Computed values

[HSE06] monoclinic HfO₂, technetium dopant on a hafnium site, charge +2, spin 1/2, about C1 symmetry, nucleus: Hf with 7 O at 2.02 to 2.27 Å, 3.32 Å from the atom with the most spin (remark: hardly checked against measurements for such a metal; the isotropic part lacks core polarization): principal ¹⁷⁷Hf hyperfine value (smallest in size) = 7.24 MHz, principal ¹⁷⁷Hf hyperfine value (middle in size) = 7.62 MHz, principal ¹⁷⁷Hf hyperfine value (largest in size) = 9.62 MHz